Computed values

MgTaRu₂ in P4/mmm, #123 was studied in PBEsol+SOC, where its wavenumber of the lowest-lying optical phonon at the Brillouin zone centre (negative if imaginary) equals 108.5 cm⁻¹.
Within MACE-MPA-0 (machine-learned potential), La₆As₂P₃Te in C2/m, #12 is found to have a wavenumber of the lowest-lying optical phonon at the Brillouin zone centre (negative if imaginary) of 60.78 cm⁻¹.